With LDA, we obtain for the (10-11) facet of β-U2N3 (8.3 Å thick layer) (remark: doubtful: it includes the strain energy of another functional's geometry) a surface energy of 2.01 J/m². With PBEsol, we obtain for a (110) film of TaAuAg (about 8 Å thick, with Cd for the outermost Ag) a mean distance to the nearest neighbour of 2.826 Å, a height between the outermost atoms of 6.422 Å and a distance from a replaced site to the nearest atom of the rest of the film of 2.893 Å. Calculations on neutral Vac_Ti (site 2 of 3) in orthorhombic Al8TaTi3 (space group Amm2, No. 38) (36-atom simulation cell, with respect to the elemental phases) with MACE-MPA-0 (machine-learned potential) yield a defect formation energy of 2.09 eV. Calculations on a neutral Pb-on-Se antisite (site 2 of 4) in Pb4SnSe4Te (space group Cm) (30-atom cell) with r2SCAN yield a mean outward shift of the defect site's first shell of neighbours of 0.051 Å and a largest shift of a host atom of 0.086 Å. With r2SCAN, we obtain for a film with its surfaces parallel to the (100) planes of Ga2La2Mg (thickness: approx. 8 Å, indexing: ordered cell, substitution: Si for outermost Ga) a density of states within about 0.2 eV of the Fermi level of 0.632 states/eV per atom. Calculations on a neutral Ta-on-Cu antisite in Rb2CuTaS4 (space group Fddd) (32-atom cell, from the pure elements) with BEEF-vdW (remark: doubtful: it includes the strain energy of another functional's geometry) yield a defect formation energy of 1.21 eV. With SCAN+rVV10, we obtain for tetragonal CaRbF3 (space group P4/mbm, No. 127) (remark: doubtful) a hole mass (harmonic mean over directions) of 4.139 m_e. Calculations on the (100) facet of monoclinic Sn2Ga2In3 (space group C2/m, No. 12) (15.3 Å thick layer) with r2SCAN yield a surface energy of 0.41 J/m². Calculations on the (100) facet of orthorhombic GaY3Si3 (space group Imm2, No. 44) (9.7 Å thick layer) with HISS yield a calculated band gap of 0.00 eV. With r2SCAN+D3(BJ)-ATM, we obtain for tetragonal AlZnPd2Sr (space group I-4m2, No. 119) a volume of 19.7 Å³ per atom. Calculations on the (010) facet of orthorhombic Mo2ZrB4 (space group Immm, No. 71) (8.2 Å thick layer) with HSE06 yield a work function of 4.54 eV. Calculations on rhombohedral Ti3Sc5N8 (space group R-3m, No. 166) with MACE-MPA-0 (machine-learned potential) yield an energy of formation of -1.90 eV per atom. With HSE06, we obtain for the (11-20) facet of trigonal BiSrCsBr6 (space group P312, No. 149) (3.8 Å thick layer) an ionization potential of 7.10 eV. With vdW-DF2, we obtain for orthorhombic ZnMg2S2Te (space group Cmc2_1, No. 36) an energy of formation of -1.30 eV per atom. With PBE0-1/3, we obtain for Sc_La in monoclinic TaLaO4 (1 out of 4) a calculated widest gap near the Fermi level of 6.618 eV and a calculated gap between filled and empty levels of 6.618 eV. Calculations on tetragonal Bi2CoTi4 (space group I4/mcm, No. 140) with LDA yield a density of states within about 0.4 eV of the Fermi level of 1.005 states/eV per atom. With rVV10, we obtain for neutral Vac_Ga (site 2 of 4) in orthorhombic Ga4Se3S (space group Pmc2_1, No. 26) (32-atom simulation cell, with respect to the elemental phases) a defect formation energy of 2.25 eV. With PBEsol, we obtain for the (010) facet of orthorhombic WVAsP (space group Pmn2_1, No. 31) (11.4 Å thick layer) a work function of 4.83 eV. With HSE06, we obtain for neutral Vac_N (site 3 of 4) in orthorhombic W3TaN4 (space group Pmm2, No. 25) (32-atom simulation cell, with respect to the elemental phases) (remark: doubtful: it includes the strain energy of another functional's geometry) a defect formation energy of 0.97 eV. With mBEEF, we obtain for As_P (site 2 of 7) in trigonal Mo5NbTaP7 (space group P3m1, No. 156) (1 out of 21) a density of states within about 0.4 eV of the Fermi level of 0.422 states/eV per atom. Calculations on tetragonal AlAu14Mg (space group P4/mmm, No. 123) with HSE06 yield a density of states within about 0.4 eV of the Fermi level of 0.271 states/eV per atom. Calculations on neutral Vac_Al (2-fold site) in hexagonal Al9Ni2Sr (space group P6/mmm, No. 191) (24-atom simulation cell, with respect to the elemental phases) with PET-OMat-S (machine-learned potential) yield a defect formation energy of 1.01 eV. Calculations on C_As (7-fold site) in triclinic Ni2Pd2TiZr2As4 (space group P1, No. 1) (1 out of 12) with r2SCAN yield a calculated gap between filled and empty levels of 0.000 eV. With AM05, we obtain for the (010) facet of monoclinic Zn2Cd3S3Te2 (space group Cm, No. 8) (4.2 Å thick layer) an ionization potential of 5.71 eV.